## Ca4AuGa3 in Pmm2, no. 25
GAM results
density of states N(E) averaged over approximately E_F ± 0.4 eV: 0.674 states/eV per atom